## SrPtSb₂ in #63
r²SCAN+rVV10 results
shear modulus: 24 GPa
Young's modulus: 64 GPa

## Y₂MnFeO₆ in #14
r²SCAN+U, with HSE06's ε∞ results
static dielectric constant: 22.4

## MgSn(BO₃)₂ in #148
r2SCAN results
formation energy: -2.52 eV per atom

## CaSc₂S₄ in #62
r2SCAN results
lattice thermal conductivity along a at 300 K by the Boltzmann equation in r2SCAN: 2.05 W/(m K)
lattice thermal conductivity along b at 300 K by the Boltzmann equation in r2SCAN: 5.36 W/(m K)
lattice thermal conductivity along c at 300 K by the Boltzmann equation in r2SCAN: 2.73 W/(m K)
free path beyond which half of the heat is carried at 300 K by the Boltzmann equation in r2SCAN: 14.5 nm
mean lattice thermal conductivity with one isotope of each element at 300 K by the Boltzmann equation in r2SCAN: 3.41 W/(m K)
share of the heat-carrying phonons' scattering that is by four-phonon collisions at 300 K by the Boltzmann equation in r2SCAN: 13.6 %